Simulation summary

GGA-PBEsol gives OsSSb [P2₁/c] (at the lattice parameters of FeSbS) a mean distance to the nearest neighbour of 2.304 Å and a mean distance from the Os site to its 3 nearest neighbours of 2.257 Å. HSE06@PBE gives CdMgO₄Zn₂ [P3m1] (P3m1-ordered, unlike-pair fraction 40%) a theoretical band gap of 1.85 eV.